compound & symmetry & case & method & remark & result \\
\hline
tetragonal GeSi$_3$ & P$\bar{4}$m2 & Si-site Nb ($\mathrm{Nb_{Si}}$), an ordered alloy, on the 2g site with 2 Si + 2 Ge neighbours at a mean 2.38 Å & r2SCAN with HSE06 band edges & this method missed its lab check & highest stable charge state 1 e; lowest thermodynamically stable charge state -1 e \\
YAl3N4 & Cm & Ti on Al's site, an ordered alloy, on the 2a site with 4 N neighbours at a mean 1.95 Å & hybrid DFT (HSE06) & a further charge may be stable; this method missed its lab check & highest stable charge state 1 e; lowest thermodynamically stable charge state 0.00 e \\
GaAl7N8 & Cm & Er on Ga's site, an ordered alloy & DD-RSH-CAM & - & highest stable charge state 1 e; lowest thermodynamically stable charge state 0.00 e \\
2H-WSe2 & P63/mmc & interstitial Al & r2SCAN+rVV10 with HSE06 band edges & a lower state may be missing; a further charge may be stable & highest stable charge state 2 e; lowest thermodynamically stable charge state 0.00 e \\
CuAu-ordered AlGaAs$_2$ & - & As-site Te ($\mathrm{Te_{As}}$), an ordered alloy & r2SCAN with HSE06 band edges & this method missed its lab check & highest stable charge state 1 e; lowest thermodynamically stable charge state 0.00 e \\
CaF2 & Fm-3m & Li on Ca's site & r2SCAN with HSE06 band edges & the carriers may be the host's own; a charge may not be stable; this method missed its lab check & highest stable charge state 1 e \\
tetragonal dizinc stannate (Zn$_2$SnO$_4$) & P4$_1$22 & Mg in an interstitial position ($\mathrm{Mg_{i}}$) & r2SCAN with HSE06 band edges & a further charge may be stable; a lower state may be missing; the guest may have taken a host atom's site & highest stable charge state 2 e \\
elemental silicon (Si) & - & substitutional Li atom ($\mathrm{Li_{Si}}$) & r2SCAN with HSE06 band edges & - & highest stable charge state 1 e; lowest thermodynamically stable charge state -1 e \\
gallium monophosphide (GaP) & - & Ga-site W ($\mathrm{W_{Ga}}$) & DD-RSH-CAM & - & highest stable charge state 1 e; lowest thermodynamically stable charge state -1 e \\
1T-HfS2 & P-3m1 & interstitial H & r2SCAN+rVV10 with HSE06 band edges & - & highest stable charge state 1 e; lowest thermodynamically stable charge state -1 e \\
zinc-blende ZnSe & F-43m & interstitial Ti & DD-RSH-CAM & a lower state may be missing; a charge may not be stable; a further charge may be stable; this method missed its lab check & highest stable charge state 3 e \\
monoclinic hafnium(IV) oxide & P2$_1$/c & Hf-site Ca ($\mathrm{Ca_{Hf}}$) & DD-RSH-CAM & - & highest stable charge state 2 e; lowest thermodynamically stable charge state -2 e \\
aluminium antimonide (AlSb) & - & Si in an interstitial position ($\mathrm{Si_{i}}$) & hybrid DFT (HSE06) & a lower state may be missing; a further charge may be stable; this method missed its lab check & highest stable charge state 2 e; lowest thermodynamically stable charge state -2 e \\
zinc-blende GeSi & - & Si-site Bi ($\mathrm{Bi_{Si}}$) & r2SCAN with HSE06 band edges & this method missed its lab check & highest stable charge state 1 e; lowest thermodynamically stable charge state 0.00 e \\
cubic scandium sesquioxide & Ia$\bar{3}$ & Zn in an interstitial position ($\mathrm{Zn_{i}}$) & hybrid DFT (HSE06) & a lower state may be missing; a further charge may be stable; this method missed its lab check & highest stable charge state 2 e; lowest thermodynamically stable charge state -2 e \\
Y$_3$Al$_5$O$_{12}$ garnet & - & Y-site W ($\mathrm{W_{Y}}$) & DD-RSH-CAM & - & highest stable charge state 3 e \\
B-ditantalum pentoxide & C2/c & Ru in an interstitial position ($\mathrm{Ru_{i}}$) & DD-RSH-CAM & a lower state may be missing; a further charge may be stable; the carriers may be the host's own; a charge may not be stable; this method missed its lab check & highest stable charge state 6 e \\
orthorhombic zirconium(IV) oxide (ZrO$_2$) & Pca2$_1$ & Zr-site Hf ($\mathrm{Hf_{Zr}}$) & r2SCAN with HSE06 band edges & the carriers may be the host's own; a charge may not be stable; a further charge may be stable & highest stable charge state 2 e \\
beta-trisilicon tetranitride & - & Si-site Ga ($\mathrm{Ga_{Si}}$) & DD-RSH-CAM & a further charge may be stable; this method missed its lab check & highest stable charge state 0.00 e; lowest thermodynamically stable charge state -1 e \\
rhombohedral germanium(II) telluride & - & Co in an interstitial position ($\mathrm{Co_{i}}$) & r2SCAN+rVV10 with HSE06 band edges & a lower state may be missing; a further charge may be stable; this method missed its lab check & highest stable charge state 1 e; lowest thermodynamically stable charge state -1 e \\
C & Fd-3m & interstitial Cu & r2SCAN with HSE06 band edges & a lower state may be missing; a further charge may be stable & highest stable charge state 1 e; lowest thermodynamically stable charge state -2 e \\
monoclinic gallium sesquioxide & - & As in an interstitial position ($\mathrm{As_{i}}$) & DD-RSH-CAM & a lower state may be missing; this method missed its lab check & highest stable charge state 5 e; lowest thermodynamically stable charge state -1 e \\
4H-carborundum & P6$_3$mc & Ag in an interstitial position ($\mathrm{Ag_{i}}$) & hybrid DFT (HSE06) & a lower state may be missing; this method missed its lab check & highest stable charge state 2 e; lowest thermodynamically stable charge state 0.00 e \\
sinoite (disilicon dinitride oxide) & - & Al in an interstitial position ($\mathrm{Al_{i}}$) & hybrid DFT (HSE06) & a lower state may be missing; this method missed its lab check & highest stable charge state 3 e; lowest thermodynamically stable charge state -3 e \\